First-principles data

PtNiGe$_{2}$Si$_{2}$ (R-3m, rhombohedral) was studied in PBEsol, where its lowest optical phonon at the zone centre (negative if imaginary) equals 57.81 cm⁻¹.

Within vdW-DF-cx, Be$_{2}$SeTe (I-42d, tetragonal) (+2.25% (100) biaxial strain) is found to have a calculated smallest direct gap of 2.245 eV.

α-vanadium(V) oxide (Pmmn, orthorhombic) ((100) biaxial strain, ε$_{∥}$ = +3%, ε$_{⊥}$ = 0) was studied in r²SCAN, where its mean distance to the nearest neighbour equals 1.691 Å, its shortest distance from V to its first shell of neighbours equals 1.571 Å and its longest distance from V to its first shell of neighbours equals 2.084 Å.

Zn$_{4}$S$_{2}$SeTe (P-4m2, tetragonal) was studied in r2SCAN+D3(BJ)-ATM, where its electron effective mass equals 0.17 electron masses.

SnHg3S4 (P-43m) was studied in r²SCAN (remark: without LO-TO splitting), where its highest zone-center phonon equals 259 cm⁻¹.

Within r²SCAN, the potassium sodium copper selenide KNaCu$_{2}$Se$_{2}$ (P-3m1, trigonal) is found to have a volume of 21.8 Å³ per atom.

TiAgZnIn intermetallic (P4mm, tetragonal) was studied in PBEsol (remark: without LO-TO splitting), where its highest zone-center phonon equals 229 cm⁻¹.

Within HSE06, Sn$_{3}$Ge$_{4}$C (P3m1, trigonal) (uniaxial strain ∥ [0001]: +1%) is found to have a volume of 24.1 Å³ per atom.

Within r²SCAN, the yttrium gallium aluminum nitride Y$_{3}$GaAlN$_{5}$ (R3m, rhombohedral) is found to have a formation energy of -1.25 eV per atom.

the barium tungsten selenide BaW$_{2}$Se$_{6}$ (C2/m, monoclinic) was studied in PBEsol, where its formation energy equals -0.61 eV per atom.

Within r²SCAN, the indium bismuth sulfide In$_{2}$BiS (R-3m, rhombohedral) (remark: doubtful: it relaxed to a cell whose proportions differ from the given one's by over 8%) is found to have a lowest optical phonon at the zone centre (negative if imaginary) of 77.46 cm⁻¹.

Within PBEsol, La$_{2}$SbTe (P4/mmm, tetragonal) is found to have a bulk modulus of 61 GPa.

Within PET-MAD-S 1.6 (machine-learned potential), Ga4NAs2Sb (I-4) is found to have a formation energy of -0.24 eV per atom.

the osmium aluminum silicide Os$_{4}$Al$_{3}$Si (P4/mmm, tetragonal) was studied in r²SCAN, where its lowest optical phonon at the zone centre (negative if imaginary) equals 75.09 cm⁻¹.

Within LDA, the tantalum hafnium molybdenum phosphide Ta$_{2}$HfMoP$_{4}$ (P3m1, trigonal) is found to have a formation energy of -1.01 eV per atom.

Within LDA, Ca6Ni2PdIn3 (Cmmm) (remark: doubtful: it includes the strain energy of another functional's geometry) is found to have a formation energy of -0.34 eV per atom.

Within BEEF-vdW, anti-CdCl2-type diyttrium carbide (-0.8% (0001) biaxial strain) (remark: without LO-TO splitting) is found to have a highest zone-center phonon of 388 cm⁻¹.

Hg$_{5}$SSe$_{2}$Te$_{2}$ (R3m, rhombohedral) was studied in Stillinger-Weber (force field), where its bulk modulus equals 49 GPa.

Within PBEsol, MgZrRhAl intermetallic (F-43m, cubic) (remark: without LO-TO splitting) is found to have a highest zone-center phonon of 336 cm⁻¹.

LiRu intermetallic (P-6m2, hexagonal) was studied in SevenNet-l3i5 (machine-learned potential), where its volume equals 14.1 Å³ per atom.

Within SevenNet-0 (machine-learned potential), Zr$_{2}$V$_{2}$CN (P2/m, monoclinic) is found to have a shear modulus (Hill average) of 56.94 GPa, a Young's modulus (Hill average) of 151.7 GPa, a Poisson's ratio (Hill average) of 0.332, a longitudinal speed of sound in a polycrystal of 6.081 km/s, a transverse speed of sound in a polycrystal of 3.051 km/s and an elastic Debye temperature of 422.3 K.

Within r²SCAN, the barium hafnium ruthenium arsenide BaHfRuAs$_{2}$ (I-4m2, tetragonal) is found to have a formation energy of -0.99 eV per atom.

Within PET-OMAD-S (machine-learned potential), the niobium vanadium sulfide NbV$_{2}$S$_{3}$ (R32, rhombohedral) is found to have a formation energy of -1.04 eV per atom.

MnSTe (F-43m) (on the lattice of ReSTe) was studied in r²SCAN, where its lowest optical phonon at the zone centre (negative if imaginary) equals 90.80 cm⁻¹.

Within r2SCAN+rVV10, SrCa2LaRu (P4/mmm) is found to have a calculated band gap of 0.00 eV.

SiH$_{3}$I (Pmn2$_{1}$, orthorhombic) (using the SiH$_{3}$Br cell parameters) was studied in rVV10, where its lowest optical phonon at the zone centre (negative if imaginary) equals 39.93 cm⁻¹.

Within sX-LDA, Ca$_{2}$MgNBi (P4/mmm, tetragonal) (remark: doubtful: it includes the strain energy of another functional's geometry) is found to have an energy of mixing from Ca3NBi and Mg3NBi in the Pm-3m structure of -6.654 meV/atom.

ZrAuAl (F-43m) was studied in PET-OMat-S (machine-learned potential), where its volume equals 21.1 Å³ per atom.

Within PBEsol, Sc$_{2}$PN (P4/mmm, tetragonal) is found to have a lowest optical phonon at the zone centre (negative if imaginary) of -166.6 cm⁻¹.

CaIn$_{2}$O$_{4}$ (calcium indate) (P2$_{1}$/m, monoclinic) was studied in r2SCAN+D3(BJ), where its formation energy equals -2.21 eV per atom.

Within mBEEF, the sodium lanthanum selenide NaLaSe$_{2}$ (R-3m, rhombohedral) is found to have a calculated band gap of 2.82 eV.

Within PBEsol, NaLiCdSnS$_{3}$Se (P1, triclinic) (remark: doubtful) is found to have a hole mass (harmonic mean over directions) of 1.823 m_e.